We ran MVS on a neutral Pd vacancy in HfPd2P2 (P-3m1) (30-atom cell) and found that its average DOS within approximately ±0.4 eV of the Fermi level is 0.556 states/eV per atom.